At the optB88-vdW on rev-vdW-DF2 geometries level, an ordered monolayer of the phosphonic acid C6H2F5O3P (R-PO(OH)2 → RPO3H* + ½ H2, R = pentafluorophenyl) on pristine TiN(100) (2.8 molecules per nm², 1 per cell) (remark: not checked against measurements; noisy by about 0.05 eV) shows a work function of the bare surface of 3.20 eV.
According to rev-vdW-DF2, an ordered monolayer of the carboxylic acid C7HF5O2 (R-COOH → RCOO* + ½ H2, R = pentafluorophenyl) on (111) face of bare aluminum (2.9 molecules per nm², 1 per cell) (remark: not checked against measurements) has a work function of the bare surface of 4.22 eV.
At the rev-vdW-DF2 level, an ordered monolayer of the carboxylic acid C8H8O2 (R-COOH → RCOO* + ½ H2, R = benzyl) on bare RuAl(110) (3.19 molecules per nm², 2 per cell) (remark: not checked against measurements; r2SCAN+rVV10's magnetism here may be an artefact) shows a work function of the bare surface of 4.95 eV.
At the optB88-vdW on rev-vdW-DF2 geometries level, an ordered monolayer of the phosphonic acid C12H24F3O3P (R-PO(OH)2 → RPO3H* + ½ H2, R = 12,12,12-trifluorododecyl) on (111) face of bare nickel (3.85 molecules per nm², 1 per cell) (remark: not checked against measurements; noisy by about 0.05 eV) shows a work function of the bare surface of 5.39 eV.
According to BEEF-vdW on rev-vdW-DF2 geometries, an ordered monolayer of the phosphonic acid C4H11O3P (R-PO(OH)2 → RPO3H* + ½ H2, R = butyl) on (0001) face of bare titanium (4.49 molecules per nm², 1 per cell) (remark: not checked against measurements; r2SCAN+rVV10's magnetism here may be an artefact) has a work function of the bare surface of 4.53 eV.
According to optB88-vdW on rev-vdW-DF2 geometries, an ordered monolayer of the alcohol C12H26O (R-OH → RO* + ½ H2, R = dodecyl) on (111) face of bare gold (4.58 molecules per nm², 1 per cell) (remark: not checked against measurements; noisy by about 0.05 eV; without the herringbone reconstruction) has a work function of the bare surface of 5.46 eV.
At the optB88-vdW on rev-vdW-DF2 geometries level, an ordered monolayer of C6H6O (R-OH → RO* + ½ H2, R = phenyl) on (110) face of bare tantalum (5.21 molecules per nm², 2 per cell) (remark: not checked against measurements; noisy by about 0.05 eV) shows a work function of the bare surface of 4.99 eV.
At the BEEF-vdW on rev-vdW-DF2 geometries level, an ordered monolayer of the thiol C18H38S (R-SH → RS* + ½ H2, R = octadecyl) on (110) face of bare copper (3.72 molecules per nm², 1 per cell) (remark: not checked against measurements) shows a work function of the bare surface of 4.66 eV.